Calculated properties

α-cristobalite SiO$_2$(101) surface with 4.9 single silanols/nm², etch step (*O)3SiCl + H2O(g) → (*O)2SiCl(OH) + *OH (H2O breaking the Si-O back bond), supercell cross-section 1.63 nm²; HSE06-D3(BJ)//r2SCAN+rVV10 with a CCSD(T) cluster correction (remark: not checked against measurements); adsorption energy of the pre-reaction complex (negative if exothermic) -0.61 eV; ΔE$_{rxn}$ from isolated reactants to product 0.07 eV